According to rVV10, a neutral S vacancy (site 2 of 3) in trigonal TaPt2S3Se3 (#156) (calculated in a cell of 36 atoms) has a DOS within ~0.4 eV of EF of 0.388 states/eV per atom.
According to r²SCAN+D3(BJ)-ATM, orthorhombic hafnium niobium boride (HfNb2B4) (#71) has a DOS within ~0.4 eV of EF of 0.166 states/eV per atom.